First-principles data

SevenNet-0 (machine-learned potential) run on dipraseodymium trioxide (space group No. 164), +1.5% axial strain in the [1-100] direction finished: E(ε) − E(0) = 0.697 meV atom⁻¹, uniaxial stress (+ tensile, − compressive) = 0.919 GPa
HSE06@PBE run on zirconium chloride (space group No. 13), biaxial ε∥ = +1.5%, (010) plane finished: calculated VBM–CBM gap = 5.2 eV